Computed values

Ca2NiSi [Amm2] was studied in DFT (r2SCAN), where its shear modulus equals 18 GPa and its Young modulus equals 49 GPa.
Within DFT (r2SCAN), Nowotny–Juza LiCdP is found to have a shear modulus of 40 GPa and a Young modulus of 98 GPa.
Within DFT (r2SCAN), MnNi6Al [P4/mmm] is found to have a shear modulus of 98 GPa and a Young modulus of 251 GPa.
ZnBe3Se4 [P-43m] was studied in DFT (r2SCAN), where its shear modulus equals 47 GPa and its Young modulus equals 117 GPa.
SiNCl [Pca2_1] was studied in DFT (r2SCAN), where its shear modulus equals 24 GPa and its Young modulus equals 56 GPa.
Sc3Se2 [Pnma] was studied in DFT (r2SCAN), where its shear modulus equals 59 GPa and its Young modulus equals 144 GPa.
Within r2SCAN+rVV10, Ba2Bi2O2Te3 [C2/m] is found to have a shear modulus of 21 GPa and a Young modulus of 54 GPa.
Within DFT (r2SCAN), Cd2Si2SbP3 [C2] is found to have a shear modulus of 36 GPa and a Young modulus of 93.6 GPa.